{"compound": "SrTb2Se4", "space_group": "Pnma", "method": "r2SCAN+rVV10 shifted to the HSE06 gap", "remark": "4f levels left out", "theoretical onset–gap separation (E_onset − E_gap) [eV]": 0.71, "absorption threshold for vertical transitions at α = 10 μm⁻¹ [eV]": 3.46, "direct optical absorption coefficient α at λ = 589 nm [per μm]": 0.00, "η_max of an ideal 0.5 μm thick solar cell (direct transitions only) [%]": 6.8}
{"compound": "InSnF3", "space_group": "Cm", "method": "r2SCAN+rVV10 shifted to the HSE06 gap", "theoretical onset–gap separation (E_onset − E_gap) [eV]": 0.97, "absorption threshold for vertical transitions at α = 10 μm⁻¹ [eV]": 3.51, "direct optical absorption coefficient α at λ = 589 nm [per μm]": 0.00, "η_max of an ideal 0.5 μm thick solar cell (direct transitions only) [%]": 1.0}
{"compound": "RbPd₂Se₃", "space_group": "#164", "method": "r2SCAN+rVV10 shifted to the HSE06 gap", "theoretical onset–gap separation (E_onset − E_gap) [eV]": 0.05, "absorption threshold for vertical transitions at α = 10 μm⁻¹ [eV]": 1.58, "direct optical absorption coefficient α at λ = 589 nm [per μm]": 14, "η_max of an ideal 0.5 μm thick solar cell (direct transitions only) [%]": 32.0}
{"compound": "Cs₅OsO₆", "space_group": "#12", "method": "r2SCAN shifted to the HSE06 gap", "theoretical onset–gap separation (E_onset − E_gap) [eV]": 0.06, "absorption threshold for vertical transitions at α = 10 μm⁻¹ [eV]": 3.47, "direct optical absorption coefficient α at λ = 589 nm [per μm]": 0.00, "η_max of an ideal 0.5 μm thick solar cell (direct transitions only) [%]": 20.1}
{"compound": "CeNF", "space_group": "#129", "method": "r2SCAN shifted to the HSE06 gap", "theoretical onset–gap separation (E_onset − E_gap) [eV]": 0.07, "absorption threshold for vertical transitions at α = 10 μm⁻¹ [eV]": 2.66, "direct optical absorption coefficient α at λ = 589 nm [per μm]": 0.00, "η_max of an ideal 0.5 μm thick solar cell (direct transitions only) [%]": 11.0}
{"compound": "SrCuCrS₃", "space_group": "#11", "method": "r2SCAN shifted to the HSE06 gap", "theoretical onset–gap separation (E_onset − E_gap) [eV]": 0.16, "absorption threshold for vertical transitions at α = 10 μm⁻¹ [eV]": 2.53, "direct optical absorption coefficient α at λ = 589 nm [per μm]": 3.5, "η_max of an ideal 0.5 μm thick solar cell (direct transitions only) [%]": 24.6}
{"compound": "La₆ReO₁₂", "space_group": "#148", "method": "r2SCAN shifted to the HSE06 gap", "theoretical onset–gap separation (E_onset − E_gap) [eV]": 0.10, "absorption threshold for vertical transitions at α = 10 μm⁻¹ [eV]": 4.25, "direct optical absorption coefficient α at λ = 589 nm [per μm]": 0.00, "η_max of an ideal 0.5 μm thick solar cell (direct transitions only) [%]": 6.1}
{"compound": "BaS₂ (barium disulfide)", "space_group": "#71", "method": "r2SCAN+rVV10 shifted to the HSE06 gap", "theoretical onset–gap separation (E_onset − E_gap) [eV]": 0.51, "absorption threshold for vertical transitions at α = 10 μm⁻¹ [eV]": 5.11, "direct optical absorption coefficient α at λ = 589 nm [per μm]": 0.00, "η_max of an ideal 0.5 μm thick solar cell (direct transitions only) [%]": 8.3}
{"compound": "SrCu₂GeS₄", "space_group": "#121", "method": "r2SCAN shifted to the HSE06 gap", "theoretical onset–gap separation (E_onset − E_gap) [eV]": 0.85, "absorption threshold for vertical transitions at α = 10 μm⁻¹ [eV]": 3.01, "direct optical absorption coefficient α at λ = 589 nm [per μm]": 0.0052, "η_max of an ideal 0.5 μm thick solar cell (direct transitions only) [%]": 6.1}
{"compound": "Li2SrPuCl8", "space_group": "P2/m", "method": "r2SCAN+rVV10 shifted to the HSE06 gap", "theoretical onset–gap separation (E_onset − E_gap) [eV]": 0.05, "absorption threshold for vertical transitions at α = 10 μm⁻¹ [eV]": 4.46, "direct optical absorption coefficient α at λ = 589 nm [per μm]": 0.00, "η_max of an ideal 0.5 μm thick solar cell (direct transitions only) [%]": 10.1}
{"compound": "BaCuCrS3", "space_group": "Cmcm", "method": "r2SCAN shifted to the HSE06 gap", "theoretical onset–gap separation (E_onset − E_gap) [eV]": 0.39, "absorption threshold for vertical transitions at α = 10 μm⁻¹ [eV]": 1.47, "direct optical absorption coefficient α at λ = 589 nm [per μm]": 16, "η_max of an ideal 0.5 μm thick solar cell (direct transitions only) [%]": 19.2}
{"compound": "Ba₂CoTaO₆", "space_group": "#71", "method": "r2SCAN+U shifted to the HSE06 gap", "theoretical onset–gap separation (E_onset − E_gap) [eV]": 0.05, "absorption threshold for vertical transitions at α = 10 μm⁻¹ [eV]": 2.76, "direct optical absorption coefficient α at λ = 589 nm [per μm]": 0.00, "η_max of an ideal 0.5 μm thick solar cell (direct transitions only) [%]": 12.6}
{"compound": "La2PdTe3", "space_group": "Pnma", "method": "r2SCAN+rVV10 shifted to the HSE06 gap", "theoretical onset–gap separation (E_onset − E_gap) [eV]": 0.25, "absorption threshold for vertical transitions at α = 10 μm⁻¹ [eV]": 1.42, "direct optical absorption coefficient α at λ = 589 nm [per μm]": 19, "η_max of an ideal 0.5 μm thick solar cell (direct transitions only) [%]": 18.9}
{"compound": "Na₂ScTiS₄", "space_group": "#10", "method": "r2SCAN shifted to the HSE06 gap", "theoretical onset–gap separation (E_onset − E_gap) [eV]": 0.24, "absorption threshold for vertical transitions at α = 10 μm⁻¹ [eV]": 2.08, "η_max of an ideal 0.5 μm thick solar cell (direct transitions only) [%]": 19.5}
{"compound": "CuFeSe₂ (copper iron selenide)", "space_group": "#111", "method": "r2SCAN shifted to the HSE06 gap", "theoretical onset–gap separation (E_onset − E_gap) [eV]": 0.34, "absorption threshold for vertical transitions at α = 10 μm⁻¹ [eV]": 1.98, "direct optical absorption coefficient α at λ = 589 nm [per μm]": 25, "η_max of an ideal 0.5 μm thick solar cell (direct transitions only) [%]": 21.7}
{"compound": "LiY₂AgSe₄", "space_group": "#10", "method": "r2SCAN shifted to the HSE06 gap", "theoretical onset–gap separation (E_onset − E_gap) [eV]": 0.60, "absorption threshold for vertical transitions at α = 10 μm⁻¹ [eV]": 3.28, "direct optical absorption coefficient α at λ = 589 nm [per μm]": 0.00, "η_max of an ideal 0.5 μm thick solar cell (direct transitions only) [%]": 4.7}